Simulation summary

[r2SCAN+rVV10] Ru (bulk) (P63/mmc), etch reaction Ru(s) + HCOOH(g) → Ru(HCOO)(g) + 0.5 H2(g): overall reaction energy per removed atom = 5.61 eV
[ωB97M-V//r2SCAN+rVV10] δ-ZnCl2(100), reaction Zn* + 2 Cl* + 2 CH4(g) → Zn vacancy + Zn(CH3)2(g) + 2 HCl(g) at a top Zn atom (originally bonded to 4 Cl), 1.82 nm² cell (remark: r2SCAN+rVV10 missed its lab check on which materials etch): overall reaction energy per removed atom = 5.58 eV
[r2SCAN+rVV10] bulk LaCl3 (P63/m), etch reaction LaCl3(s) + PMe3(g) → LaCl3(PMe3)(g): overall reaction energy per removed atom = 2.21 eV
[ωB97M-V//r2SCAN+rVV10] F-terminated m-ZrO₂(1̄11) (18.0 F nm⁻²), reaction Zr* + 4 F* + 3 Hhfac(g) → Zr vacancy + ZrF(hfac)3(g) + 3 HF(g) at a top Zr atom (originally bonded to already come out onto the surface, 6.4 Å from its site, and has 6 F), rebuilt surface, 1.33 nm² simulation cell (remark: r2SCAN+rVV10 missed its lab check on which materials etch; the surface has many rebuilt forms, and lower ones may exist; the surface is metastable, as it has a lower form): overall reaction energy per removed atom = 1.90 eV
[HSE06-D3(BJ)//r2SCAN+rVV10] ZnF₂ (110), reaction Zn* + 2 F* + 2 Al(CH3)3(g) → Zn vacancy + Zn(CH3)2(g) + 2 AlF(CH3)2(g) at a top Zn atom (originally bonded to 5 F), in-plane supercell area: 1.65 nm2 (remark: r2SCAN+rVV10 missed its lab check on which materials etch): overall reaction energy per removed atom = 1.13 eV
[HSE06-D3(BJ)//r2SCAN+rVV10] ZnO(s) (P63mc), etch reaction ZnO(s) + 2 HCl(g) + NMe3(g) → ZnCl2(NMe3)(g) + H2O(g) (remark: only r2SCAN+rVV10 has a lab check's verdict): overall reaction energy per removed atom = -1.09 eV
[RPBE//r2SCAN+rVV10] AlF₃(s) (R-3c), etch reaction AlF3(s) + 2 HCOOH(g) → AlF(HCOO)2(g) + 2 HF(g) (remark: only r2SCAN+rVV10 has a lab check's verdict): overall reaction energy per removed atom = 1.92 eV
[HSE06-D3(BJ)//r2SCAN+rVV10] (100) surface of β-ZrF₄, reaction Zr* + 4 F* + 3 SiBr4(g) → Zr vacancy + ZrFBr3(g) + 3 SiFBr3(g) at a top Zr atom (originally bonded to 6 F), in-plane supercell area: 1.54 nm2 (remark: r2SCAN+rVV10 missed its lab check on which materials etch): overall reaction energy per removed atom = 2.22 eV
[HSE06-D3(BJ)//r2SCAN+rVV10] HfF₄ (100), reaction Hf* + 4 F* + 2 CH3COOH(g) → Hf vacancy + HfF2(CH3COO)2(g) + 2 HF(g) at a top Hf atom (originally bonded to 6 F), in-plane supercell area: 1.52 nm2 (remark: r2SCAN+rVV10 missed its lab check on which materials etch): overall reaction energy per removed atom = 3.33 eV
[rev-vdW-DF2//r2SCAN+rVV10] fluorinated α-Al₂O₃ (0001) surface with an F coverage of 10.2 nm⁻², reaction Al* + 3 F* + SiH4(g) → Al vacancy + AlHF2(g) + SiH3F(g) at a top Al atom (originally bonded to 3 F and 3 O), rebuilt surface, 1.37 nm² simulation cell (remark: r2SCAN+rVV10 missed its lab check on which materials etch; the starting site has a lower form; the surface has many rebuilt forms, and lower ones may exist): overall reaction energy per removed atom = 4.44 eV
[r2SCAN+rVV10] a-HfO₂ with an areal fluorine density of 6.7×10¹⁴ cm⁻², reaction Hf* + 4 F* + 3 H(Me2amd)(g) → Hf vacancy + HfF(Me2amd)3(g) + 3 HF(g) (Me2amd = N,N'-dimethylacetamidinate) at a top Hf atom (originally bonded to 5 F and 1 O), in-plane supercell area: 1.19 nm2 (remark: this method missed its lab check on which materials etch; one patch of a glass that a learned potential made; the surface is metastable, as it has a lower form): overall reaction energy per removed atom = 5.56 eV
[HSE06-D3(BJ)//r2SCAN+rVV10] GaF₃(s) (R-3c), etch reaction GaF3(s) + 2 pyridine(g) → GaF3(py)2(g) (py = pyridine) (remark: only r2SCAN+rVV10 has a lab check's verdict): overall reaction energy per removed atom = -0.05 eV
[RPBE//r2SCAN+rVV10] SnF₄(s) (I4/mmm), etch reaction SnF4(s) + 4 Hhfac(g) → Sn(hfac)4(g) + 4 HF(g) (remark: only r2SCAN+rVV10 has a lab check's verdict): overall reaction energy per removed atom = 1.86 eV
[ωB97M-V//r2SCAN+rVV10] (1̄11) surface of β-ZrF₄, reaction Zr* + 4 F* + pyridine(g) → Zr vacancy + ZrF4(py)(g) (py = pyridine) at a top Zr atom (originally bonded to 6 F), in-plane supercell area: 1.80 nm2 (remark: not checked against measurements): overall reaction energy per removed atom = 1.62 eV
[HSE06-D3(BJ)//r2SCAN+rVV10] CdF2(111), reaction Cd* + 2 F* + HCl(g) → Cd vacancy + CdFCl(g) + HF(g) at a top Cd atom (originally bonded to 7 F), 1.50 nm² cell (remark: r2SCAN+rVV10 missed its lab check on which materials etch): overall reaction energy per removed atom = 3.29 eV
[HSE06-D3(BJ)//r2SCAN+rVV10] CuCl₂ (001), reaction Cu* + 2 Cl* + 2 H2(g) → Cu vacancy + CuH2(g) + 2 HCl(g) at a top Cu atom (originally bonded to 4 Cl), in-plane supercell area: 1.67 nm2 (remark: r2SCAN+rVV10 missed its lab check on which materials etch; a lower magnetic state may exist; its electronic state is in doubt): overall reaction energy per removed atom = 6.01 eV
[r2SCAN+rVV10] NiCl₂ (101̄4), reaction Ni* + 2 Cl* + iPrOH(g) → Ni vacancy + NiCl(OiPr)(g) + HCl(g) at a top Ni atom (originally bonded to 5 Cl), in-plane supercell area: 1.44 nm2 (remark: this method missed its lab check on which materials etch): overall reaction energy per removed atom = 3.99 eV
[r2SCAN+rVV10] fluorinated β-Ga2O3(010), with 11.6 F per nm², reaction Ga* + 3 F* + C2H6(g) → Ga vacancy + GaF2(C2H5)(g) + HF(g) at a top Ga atom (originally bonded to 3 F and 2 O), 1.37 nm² cell (remark: this method missed its lab check on which materials etch; the surface is metastable, as it has a lower form): overall reaction energy per removed atom = 5.56 eV
[RPBE//r2SCAN+rVV10] amorphous AlOF, reaction Al* + 3 F* + CO(g) → Al vacancy + AlF3(CO)(g) at a top Al atom (originally bonded to 4 F and 2 O), rebuilt surface, 1.39 nm² simulation cell (remark: not checked against measurements; one site of one small amorphous model): overall reaction energy per removed atom = 2.53 eV
[ωB97M-V//r2SCAN+rVV10] amorphous HfOF₂, reaction Hf* + 4 F* + 3 HBr(g) → Hf vacancy + HfFBr3(g) + 3 HF(g) at a top Hf atom (originally bonded to 6 F), in-plane supercell area: 1.39 nm2 (remark: r2SCAN+rVV10 missed its lab check on which materials etch; one site of one small amorphous model): overall reaction energy per removed atom = 3.63 eV
[r2SCAN+rVV10] surface-fluorinated rutile-type SnO₂(110) with an areal F density of 9.3 nm⁻², reaction Sn* + 4 F* + 3 Hacac(g) → Sn vacancy + SnF(acac)3(g) + 3 HF(g) at a top Sn atom (originally bonded to 5 O and 1 F), in-plane supercell area: 1.29 nm2 (remark: this method missed its lab check on which materials etch; sensitive to the slab's thickness): overall reaction energy per removed atom = 5.60 eV
[ωB97M-V//r2SCAN+rVV10] CoCl₂ (101̄4), reaction Co* + 2 Cl* + H(Me2amd)(g) → Co vacancy + CoCl(Me2amd)(g) + HCl(g) (Me2amd = N,N'-dimethylacetamidinate) at a top Co atom (originally bonded to 5 Cl), in-plane supercell area: 1.49 nm2 (remark: r2SCAN+rVV10 missed its lab check on which materials etch): overall reaction energy per removed atom = 3.23 eV
[rev-vdW-DF2//r2SCAN+rVV10] (111) surface of β-PbF₂, reaction Pb* + 2 F* + CH4(g) → Pb vacancy + PbF(CH3)(g) + HF(g) at a top Pb atom (originally bonded to 7 F), in-plane supercell area: 1.35 nm2 (remark: r2SCAN+rVV10 missed its lab check on which materials etch; the vacancy's form may be peculiar to r2SCAN+rVV10): overall reaction energy per removed atom = 4.89 eV
[ωB97M-V//r2SCAN+rVV10] LaF₃ (0001), reaction La* + 3 F* + 2 Ga(NMe2)3(g) → La vacancy + LaF(NMe2)2(g) + 2 GaF(NMe2)2(g) at a top La atom (originally bonded to 9 F), in-plane supercell area: 1.33 nm2 (remark: r2SCAN+rVV10 missed its lab check on which materials etch): overall reaction energy per removed atom = 8.19 eV
[rev-vdW-DF2//r2SCAN+rVV10] fluorinated Y₂O₃(111) surface of the bixbyite phase at a F coverage of 3.1 nm⁻², reaction Y* + 3 F* + 2 Hhfac(g) → Y vacancy + YF(hfac)2(g) + 2 HF(g) at a top Y atom (originally bonded to 3 O and 3 F), in-plane supercell area: 1.94 nm2 (remark: r2SCAN+rVV10 missed its lab check on which materials etch): overall reaction energy per removed atom = 6.66 eV
[RPBE//r2SCAN+rVV10] MnCl₂(s) (R-3m), etch reaction MnCl2(s) + PMe3(g) → MnCl2(PMe3)(g) (remark: only r2SCAN+rVV10 has a lab check's verdict): overall reaction energy per removed atom = 0.05 eV
[rev-vdW-DF2//r2SCAN+rVV10] CaF₂(s) (Fm-3m), etch reaction CaF2(s) + Hacac(g) → CaF(acac)(g) + HF(g) (remark: only r2SCAN+rVV10 has a lab check's verdict): overall reaction energy per removed atom = 3.61 eV
[r2SCAN+rVV10] LiF(s) (Fm-3m), etch reaction LiF(s) + H(Me2amd)(g) → Li(Me2amd)(g) + HF(g) (Me2amd = N,N'-dimethylacetamidinate): overall reaction energy per removed atom = 3.44 eV
[r2SCAN+rVV10] bulk CoO (Fm-3m), etch reaction CoO(s) + 2 Hhfac(g) → Co(hfac)2(g) + H2O(g) (remark: another spin state is close in energy): overall reaction energy per removed atom = -0.10 eV
[ωB97M-V//r2SCAN+rVV10] fivefold-coordinated site on ScF₃(100), reaction Sc* + 3 F* + HNMe2(g) → Sc vacancy + ScF2(NMe2)(g) + HF(g) at a top Sc atom (originally bonded to 5 F), in-plane supercell area: 1.62 nm2 (remark: r2SCAN+rVV10 missed its lab check on which materials etch; the vacancy's form may be peculiar to r2SCAN+rVV10): overall reaction energy per removed atom = 6.70 eV
[HSE06-D3(BJ)//r2SCAN+rVV10] CuI (110), reaction Cu* + I* + TMEDA(g) → Cu vacancy + CuI(TMEDA)(g) (TMEDA = tetramethylethylenediamine) at a top Cu atom (originally bonded to 3 I), in-plane supercell area: 1.52 nm2 (remark: not checked against measurements; includes a rearrangement of the surface; the vacancy's form may be peculiar to r2SCAN+rVV10): overall reaction energy per removed atom = 2.39 eV
[RPBE//r2SCAN+rVV10] MgCl₂(s) (R-3m), etch reaction MgCl2(s) + C2H6(g) → MgCl(C2H5)(g) + HCl(g) (remark: only r2SCAN+rVV10 has a lab check's verdict): overall reaction energy per removed atom = 3.78 eV